| Compound | Space group | Functional | Remark | Top optical phonon [cm⁻¹] |
|---|---|---|---|---|
| In2Al3P3As2 | Imm2 | DFT (PBEsol) | without LO-TO splitting | 425 |
| orthorhombic AuSnSb | Pbca, orthorhombic | PET-OMAD-S (machine-learned potential) | without LO-TO splitting | 170 |